Ta₃Nb₄Sn in P4/mmm by r2SCAN → interband ε2 (3 eV) 17, interband ε2 (5 eV) 15
Ru2Zn2Ge in P4/mbm by r2SCAN → interband ε2 (0.5 eV) 46, interband ε2 (0.75 eV) 24, interband ε2 (1 eV) 15, interband ε2 (1.25 eV) 12, interband ε2 (1.5 eV) 18, interband ε2 (2 eV) 15